TiCrMo2C2N2 [P-3m1] (2 + 2 superlattice) was studied in r²SCAN-L, where its density of states within about 0.4 eV of the Fermi level equals 0.392 states/eV per atom, its spin polarisation near the Fermi level equals -4.90 % and its largest spin moment on one atom equals 0.548 μB.